DFT results

Q: What does DD-PBE0 on HSE06 geometries give for the B-Hf pair (BSi–HfSi) in α-quartz SiO2 (P3_221) (charge 0, spin 1/2, about C1 symmetry, nucleus: Hf with 4 O at 1.90 to 2.03 Å, part of the defect, 2.03 Å from the atom with the most spin)?
A: The net spin on the atom (in its Voronoi cell) is 0.003 electrons.

Q: What does r2SCAN on HSE06 geometries give for Ru at the Zr position (RuZr) in m-ZrO2 (charge +2, spin 1, about C1 symmetry, nucleus: Zr with 7 O at 2.04 to 2.27 Å, 3.45 Å from the atom with the most spin) (remark: the ground state is unsure)?
A: The net spin on the atom (in its Voronoi cell) is 0.003 electrons.

Task: estimate the r2SCAN on HSE06 geometries result for Al on Si's site next to Mg on Si's site in 4H-SiC (P63mc) (4H polytype, charge 0, spin 3/2, on the hexagonal site of Si and the quasi-cubic site of Si, about Cs symmetry, nucleus: Si with 4 C at 1.85 to 1.89 Å, 3.84 Å from the atom with the most spin, mean of 4 alike).
Answer: net spin on the atom (in its Voronoi cell) 0.004 electrons

Task: estimate the DD-PBE0 on HSE06 geometries result for the C-Mg pair (CO–MgHf) in monoclinic HfO2 (charge 0, spin 1, on the O site with 3 Hf at a mean 2.08 Å, about C1 symmetry, nucleus: Hf with 6 O at 2.09 to 2.18 Å and 1 C at 2.34 Å, 2.34 Å from the atom with the most spin) (remark: the ground state is unsure).
Answer: net spin on the atom (in its Voronoi cell) 0.082 electrons

Task: estimate the r2SCAN on HSE06 geometries result for the C-Mg pair (CN–MgB) in BN (F-43m) (charge +1, spin 1/2, about C1 symmetry, nucleus: C with 3 B at 1.52 to 1.61 Å, 1 N at 1.56 Å and 1 Mg at 1.92 Å, part of the defect, 3.23 Å from the atom with the most spin) (remark: probably depends on the cell's size).
Answer: net spin on the atom (in its Voronoi cell) 0.022 electrons

Task: estimate the HSE06 result for the Au-Ga pair (AuSi–GaSi) in diamond cubic Si (charge -1, spin 1/2, about Cs symmetry, nucleus: Si with 4 Si at 2.35 to 2.37 Å, 2.36 Å from the atom with the most spin, mean of 2 alike).
Answer: net spin on the atom (in its Voronoi cell) 0.039 electrons, net s spin on the atom (in its PAW sphere) 0.002 electrons, net p spin on the atom (in its PAW sphere) 0.009 electrons and net d spin on the atom (in its PAW sphere) 0.004 electrons

Task: estimate the DD-PBE0 on HSE06 geometries result for the Ca-Y pair (CaAl–YAl) in α-Al2O3 (R-3c) (charge 0, spin 1/2, about C1 symmetry, nucleus: Y with 8 O at 2.07 to 3.00 Å, part of the defect, 4.13 Å from the atom with the most spin).
Answer: net spin on the atom (in its Voronoi cell) 0.009 electrons

Task: estimate the r2SCAN on HSE06 geometries result for the Si-vacancy pair (SiAs–VAs) in ZB GaAs (charge +1, spin 1/2, about Cs symmetry, nucleus: Ga with 3 As at 2.40 Å, 4.34 Å from the atom with the most spin, mean of 2 alike) (remark: this charge is never the stable one).
Answer: net spin on the atom (in its Voronoi cell) 0.082 electrons

Q: What does r2SCAN on HSE06 geometries give for a Hf substitutional (HfC) in C (Fd-3m) (charge -1, spin 1/2, about D2d symmetry, nucleus: Hf with 12 C at 1.92 to 2.60 Å, part of the defect and with the most spin)?
A: The net spin on the atom (in its Voronoi cell) is 0.309 electrons.

Q: What does PBEsol on HSE06 geometries give for the Fe-Li pair (FeGa–LiGa) in beta-Ga2O3 (charge 0, spin 5/2, on the Ga site with 4 O at a mean 1.84 Å and the Ga site with 6 O at a mean 2.00 Å, about C1 symmetry, nucleus: Fe with 6 O at 1.73 to 2.11 Å, part of the defect and with the most spin) (remark: not a gapped ground state in this method)?
A: The net spin on the atom (in its Voronoi cell) is 3.163 electrons.

Q: What does PBEsol on HSE06 geometries give for Zn at the Hf position (ZnHf) in HfZrO4 (Pc) (polar orthorhombic phase, Hf and Zr in alternate (001) planes, charge -1, spin 1/2, about C1 symmetry, nucleus: Hf with 7 O at 2.02 to 2.26 Å, 2.26 Å from the atom with the most spin) (remark: this charge is never the stable one)?
A: The net spin on the atom (in its Voronoi cell) is -0.008 electrons.

Q: What does PBEsol on HSE06 geometries give for F on O's site next to a vacancy of O in hexagonal La2O3 (P-3m1) (charge -3, spin 1, on the O site with 6 La at a mean 2.73 Å and the O site with 4 La at a mean 2.39 Å, about C1 symmetry, nucleus: La with 5 O at 2.36 to 3.12 Å and 1 F at 2.94 Å, 3.84 Å from the atom with the most spin) (remark: the ground state is unsure)?
A: The net spin on the atom (in its Voronoi cell) is 0.221 electrons.

Task: estimate the HSE06 result for the Sc-Y pair (ScAl–YAl) in w-AlN (charge -1, spin 1/2, about C1 symmetry, nucleus: Sc with 4 N at 2.04 to 2.11 Å, part of the defect and with the most spin).
Answer: net spin on the atom (in its Voronoi cell) 0.342 electrons, net s spin on the atom (in its PAW sphere) 0.009 electrons, net p spin on the atom (in its PAW sphere) 0.032 electrons and net d spin on the atom (in its PAW sphere) 0.218 electrons

Q: What does r2SCAN on HSE06 geometries give for Al on Y's site next to Hf on Y's site in cubic Y2O3 (Ia-3) (charge 0, spin 1/2, on the Y site with 6 O at a mean 2.28 Å and the Y site with 6 O at a mean 2.28 Å, about C1 symmetry, nucleus: Y with 6 O at 2.26 to 2.35 Å, 3.8 Å from the atom with the most spin)?
A: The net spin on the atom (in its Voronoi cell) is 0.118 electrons.

Task: estimate the PBEsol on HSE06 geometries result for Fe on Ge's site in diamond-cubic Ge (Fd-3m) (at the measured lattice, charge -2, spin 2, about D2d symmetry, nucleus: Ge with 4 Ge at 2.44 to 2.45 Å, 7.99 Å from the atom with the most spin, mean of 4 alike) (remark: another electronic state than HSE06's).
Answer: net spin on the atom (in its Voronoi cell) 0.010 electrons

Q: What does PBEsol on HSE06 geometries give for the Si-Si pair (SiGa–SiGa) in zinc-blende GaP (F-43m) (charge +1, spin 1/2, about C2v symmetry, nucleus: Si with 4 P at 2.28 to 2.31 Å, part of the defect and with the most spin, mean of 2 alike)?
A: The net spin on the atom (in its Voronoi cell) is 0.138 electrons.

Task: estimate the HSE06 result for Co at the Hf position (CoHf) in HfSiO4 (I4_1/amd) (charge 0, spin 5/2, about Cs symmetry, nucleus: Co with 6 O at 1.98 to 2.12 Å, part of the defect and with the most spin).
Answer: net spin on the atom (in its Voronoi cell) 3.252 electrons, net p spin on the atom (in its PAW sphere) 0.003 electrons and net d spin on the atom (in its PAW sphere) 3.217 electrons

Task: estimate the HSE06 result for N on O's site next to N on O's site in rutile GeO2 (P42/mnm) (charge +1, spin 1/2, about C1 symmetry, nucleus: Ge with 5 O at 1.87 to 1.89 Å and 1 N at 2.08 Å, 3.11 Å from the atom with the most spin) (remark: this charge is never the stable one).
Answer: net spin on the atom (in its Voronoi cell) 0.024 electrons, net s spin on the atom (in its PAW sphere) 0.007 electrons, net p spin on the atom (in its PAW sphere) 0.013 electrons and net d spin on the atom (in its PAW sphere) 0.005 electrons

Task: estimate the DD-PBE0 on HSE06 geometries result for the F-Zn pair (FO–ZnSn) in rutile SnO2 (P4_2/mnm) (charge 0, spin 1/2, about Cs symmetry, nucleus: Sn with 6 O at 2.01 to 2.14 Å, 2.14 Å from the atom with the most spin).
Answer: net spin on the atom (in its Voronoi cell) -0.006 electrons

Q: What does DD-PBE0 on HSE06 geometries give for Ni at the Ti position (NiTi) in anatase TiO2 (I4_1/amd) (charge +1, spin 1/2, about Cs symmetry, nucleus: Ti with 6 O at 1.93 to 1.98 Å, 5.55 Å from the atom with the most spin) (remark: a lower, rearranged state exists)?
A: The net spin on the atom (in its Voronoi cell) is -0.002 electrons.